Computed values

crystal  symmetry  functional  volume [Å³ per atom]
Nb-Pt compound Nb₅Pt  Cmmm, no. 65  DFT-PBEsol  17.0